formula	space group	case	functional	remark	result
orthorhombic Rb2PtS2	Immm	-	DFT-PBEsol	doubtful	hole mass (harmonic mean over directions) 1.391 m_e
GeSi2N4	P21/m	+1.5% biaxial strain in the (001) plane	DFT-PBEsol	-	hole mass (harmonic mean over directions) 1.078 m_e; mean in-plane stress, positive in tension 6.006 GPa
cubic ZrO2	Fm-3m	under an applied pressure of 7.5 GPa	DFT-PBE	-	hole mass (harmonic mean over directions) 0.707 m_e
tetragonal NaLiBr2	P4/mmm	-	DFT-PBEsol	doubtful	hole mass (harmonic mean over directions) 0.895 m_e
tetragonal Na2TaNbO6	P4/mmm	[100] axis strained uniaxially by -4.5%	DFT-PBEsol	doubtful	hole mass (harmonic mean over directions) 1.579 m_e
trigonal ScCu2GaO4	P-3m1	+3% biaxial strain parallel to (0001), zero out-of-plane strain	PBEsol+U	-	hole mass (harmonic mean over directions) 3.663 m_e
trigonal MoSeTe	P-3m1	(0001) biaxial strain, ε = +1.2%	rev-vdW-DF2	-	hole mass (harmonic mean over directions) 1.065 m_e; energy relative to the unstrained cell 3.362 meV/atom; mean in-plane stress, positive in tension 2.034 GPa
LuScSi2O7	C2	+1.6% biaxial strain in the (010) plane, other dimensions held	DFT-PBEsol	doubtful	hole mass (harmonic mean over directions) 2.696 m_e
hexagonal Cs3Cl2Br	P-6m2	-	DFT-PBE	doubtful	hole mass (harmonic mean over directions) 4.325 m_e
fluorite-type MgF2	-	-	DFT-PBE	-	hole mass (harmonic mean over directions) 2.045 m_e
rhombohedral ScGaO3	R32	-	DFT-PBE	doubtful	hole mass (harmonic mean over directions) 1.449 m_e
orthorhombic InGaSTe	Pmn21	uniaxial strain ∥ [100]: +3%, transverse dimensions constant	revPBE+D3(BJ)	-	hole mass (harmonic mean over directions) 0.470 m_e